compound & symmetry & functional & result \\
\hline
Hg$_{5}$S$_{2}$Te$_{3}$ & #160 & r2SCAN+D3(BJ) & formation energy -0.17 eV per atom \\
CuPd$_{2}$In & #225 & HSE06 & density of states within about 0.2 eV of the Fermi level 0.328 states/eV per atom; mean Fermi velocity 9.962 10⁵ m/s \\